First-principles data

[HISS] MgBa2S2I2 (100) surface (I4/mmm, No. 139), thickness t = 7.4 Å: calculated band gap = 2.94 eV
[HSE] AlNaSe2 (110) surface (I-42d, No. 122), thickness t = 9.4 Å: calculated band gap = 3.61 eV
[HSE] CsRbInBiI6 (R3): calculated band gap = 1.51 eV
[HSE] Au2Ca2AsSb (11-20) surface (P3m1, No. 156), thickness t = 6.8 Å: calculated band gap = 1.71 eV
[HSE] NiPd2Co2 (11-20) surface (R3m, No. 160), thickness t = 6.5 Å: calculated band gap = 0.00 eV
[HSE] WNb (110) surface (Amm2, No. 38), thickness t = 7.8 Å: calculated band gap = 0.00 eV
[HSE] Ga2AuPt (110) surface (Pmc21, No. 26), thickness t = 9.3 Å: calculated band gap = 0.00 eV
[HSE] Zn4Pt5W (110) surface (P4/mmm, No. 123), thickness t = 7.9 Å: calculated band gap = 0.00 eV
[GGA-PBEsol] FeRbCs2F6 (Fm-3m, No. 225): calculated band gap = 1.50 eV
[HISS] Ta5Au (Cmmm), (100) surface, 6.9 Å film: calculated band gap = 0.00 eV
[HSE06+D3(BJ)] SnTiZrS6 (R3, No. 146), isolated sheet, 2-layer slab (remark: doubtful: the cells may differ in a second way, such as a distortion that only some of them made, so their differences needn't come from the stated change): calculated band gap = 1.32 eV
[r²SCAN] WSTe (P63mc, No. 186): calculated band gap = 0.70 eV
[optB88-vdW+U] orthorhombic ScGdO3: calculated band gap = 4.38 eV
[HSE] Li2RbF3 (100) surface (I4/mmm, No. 139), thickness t = 3.8 Å: calculated band gap = 7.47 eV
[HSE] Zn3Cd3TeS3Se2 (Cm, No. 8): calculated band gap = 1.69 eV
[HSE06+D3(BJ)] HfSeTe (C2/m, No. 12): calculated band gap = 0.35 eV